Computed values

We ran HSE06 (partly with r²SCAN force constants) + T-matrix and Boltzmann transport on a tin-for-zinc substitution (Sn_Zn) in zinc indium gallium oxide (ZnInGaO₄) (R3m) (ordered model, charge +2, no free-carrier scattering, averaged over directions) (remark: the same calculation in r2SCAN missed its lab check on dopants that give free carriers; the defect's scattering is probably a little low; the real, disordered material conducts heat much less well) and found that its critical defect density n_c for a 10% loss of lattice thermal conductivity (LTC) at 300 K is 6.9e+19 cm⁻³.

We ran optB88-vdW//rev-vdW-DF2 on the reaction CH3C* → CH2C* + H* on Ru(0001) (remark: not checked against measurements) and found that its ΔE_r (each adsorbed species calculated separately) is -0.01 eV.

We ran PBE0-D3(BJ)//ωB97X-D3(BJ) on the gas-phase dissociative electron attachment e⁻ + nHexNH2 → NH2CH2CH2CH2CH2 + C2H5⁻ (parent molecule: hexylamine) (remark: not checked against measurements) and found that its 0 K thermochemical threshold energy is 3.98 eV.

We ran HSE06 on r²SCAN+rVV10 geometries on tetragonal (P42/nmc) Hf0.5Zr0.5O2 with Gd on 6.25% of the cation sites and compensating vacancies on 1.56% of the O sites (stress-free, one quasi-random Hf15Zr15Gd2O63 cell) (remark: the same calculation in r2SCAN+rVV10 missed its lab check) and found that its ΔE relative to the polar Pca2_1 phase is 18.6 meV per formula unit.

When an ordered alloy formed by replacing 1 out of every 16 Si atoms with Ga in Si (Fd3̄m) (neutral Si15Ga cell of symmetry F-43m, in tension along [111], other stresses relaxed) is calculated with DFT (r2SCAN), the bond length d of the most stretched Si–Si pair at a tensile strain of 12.5% is 2.609 Å, the bond length d of the most stretched Si–Si pair at a tensile strain of 15% is 2.683 Å, the bond length d of the most stretched Si–Si pair at a tensile strain of 17.5% is 2.769 Å, the bond length d of the most stretched Si–Si pair at a tensile strain of 20% is 2.870 Å and the bond length d of the most stretched Si–Si pair at a tensile strain of 22.5% is 2.985 Å.

When the splitting of an adsorbed C₂H₆ molecule into 2 CH₃ adspecies on Al/Rh-terminated RhAl(110) is calculated with RPBE//rev-vdW-DF2 (remark: not checked against measurements), the ΔE_r (each adsorbed species calculated separately) is 1.04 eV.

When a pair of neutral Tc and Pt atoms in vacuum (lowest electronic state found, spin-unrestricted) is calculated with scalar-relativistic r²SCAN, the expectation value of the S² operator with the atoms 0.9 Å apart is 8.76, the expectation value of the S² operator with the atoms 1 Å apart is 3.78, the expectation value of the S² operator with the atoms 1.1 Å apart is 3.77, the expectation value of the S² operator with the atoms 1.2 Å apart is 0.75, the expectation value of the S² operator with the atoms 1.3 Å apart is 0.75 and the expectation value of the S² operator with the atoms 1.4 Å apart is 0.75.

We ran LC-ωPBE-D3(BJ)/SMD//B3LYP-D4 on Si–N bond cleavage in Si(NHSiH₃)(NH₂)₂-NHSiH₃ (silicon nitride cluster model) via acid hydrolysis with aqueous H₃O⁺ (3 further explicit waters, etchant at 1 mol/L, associative path) (remark: this method missed its lab check) and found that its ΔG_IM4 relative to the sum of the isolated reactants (adduct, T = 25 °C) is -41.7 kJ mol⁻¹, its Gibbs free energy at 25 °C of the fifth transition structure (breaking Si–N bond) referenced to the infinitely separated reactants is -27.5 kJ mol⁻¹ and its Gibbs free energy of the product complex relative to the separated reactants at 25 °C is -98.1 kJ mol⁻¹.

We ran r²SCAN with HSE06 band edges on a tungsten-for-zirconium substitution (W_Zr) in lead zirconium titanium oxide (Pb₂ZrTiO₆) (R3m) (remark: a charge may not be stable) and found that its ZPL position for hole capture by a center of charge +1 is 2.96 eV, its reorganization energy for hole capture by the q = +1 defect is 0.88 eV, its average phonon energy ⟨ħω⟩ for hole trapping at a defect of charge +1 is 69 meV, its classical hole capture barrier (q = +1) is 1.23 eV and its luminescence band width at 300 K for capture of a hole by the defect with charge +1 is 0.62 eV.

We ran HSE06 on r²SCAN+rVV10 geometries on Si-doped orthorhombic Pbcn HfO₂ with 6.25% of cation sites doped (clamped to the polar phase's (001) plane at -3% biaxial strain, in its own lowest orientation, one quasi-random Hf30Si2O64 cell) (remark: not checked against measurements) and found that its energy relative to the polar orthorhombic Pca2_1 film is -103.7 meV per formula unit.

When a Zr atom (bonded to 6 O at 1.95 to 2.18 Å; 3.1 Å into the monoclinic ZrO2(010) from the electrode's outer plane) in a stack of (010)-oriented monoclinic ZrO₂ between two (001)-oriented TiN electrodes with O added at an areal density of 5.5 nm⁻² is calculated with r²SCAN ΔSCF (remark: atoms' shifts narrowly missed their lab check; one small model of the interface; a final state screened by an electron from the metal, up to 1 eV under the poorly screened one; the oxide's binding energies are probably too high), the Zr 3d binding energy relative to gas-phase ZrF₄ (solid referenced to the Fermi level, gas to the vacuum level) is -9.34 eV.

When a Zn atom (bonded to 4 O; 3.64 Å from the defect) at an O vacancy holding two H (charge +2; as one H on metal and a hydroxyl; the missing O was bonded to 2 Ga and 1 Zn; nearest metals Ga at 1.8 Å, Zn at 1.9 Å, Ga at 2.0 Å, Ga at 3.2 Å and Ga at 3.4 Å) in non-crystalline In–Ga–Zn oxide with [In]:[Ga]:[Zn] = 1:1:4 is calculated with LAK on r²SCAN geometries (remark: such values missed their lab check; a learned potential made the glass), the zinc-67 quadrupolar coupling C_Q is -18.6 MHz.

When an O atom (bonded to 3 In and 1 Zn at 1.93 to 2.19 Å) in amorphous indium zinc oxide with an atomic In:Zn ratio of 1:1 (defect-free, quenched sample 4) is calculated with r²SCAN with semicore states (remark: such values missed their lab check; a learned potential made the glass), the C_Q(¹⁷O) is -2.39 MHz.

When an ordered monolayer of the amine C4H11N (R-NH2 → RNH2*, R = butyl) on pristine (1̄11) facet of monoclinic-phase ZrO₂ (4.51 molecules per nm², 2 per cell) is calculated with rev-vdW-DF2 (remark: this kind of calculation missed its lab check; such tilts were far too large), the average tail tilt angle from the surface normal is 17 deg.

We ran RPBE//r²SCAN+rVV10 on the reaction H(surface) + 1/2 I2(g) → I(surface) + 1/2 H2(g) on Si₀.₅Ge₀.₅(100)-(2×1) with one H on each dimer atom, after exchanging 6.5 H per nm² for I (1.23 nm² cell) (remark: r2SCAN+rVV10 missed its lab check on metals; one random arrangement of the alloy) and found that its mean energy of reaction for building up this coverage from zero is -0.50 eV.

When an inhibitor layer of benzotriazole (bound by benzotriazole + OH* → C6H4N3* + H2O) on OH-terminated amorphous Al₂O₃ (7.2 OH nm⁻²) (1.11 nm² cell) is calculated with ωB97M-V//r²SCAN+rVV10 (remark: r2SCAN+rVV10 missed its lab check on layers' densities and losses; one patch of a glass that a learned potential made; the slab has a lower form), the saturation coverage, until sites run out or further molecules gain over 0.8 eV less than the first is 3.6 molecules per nm².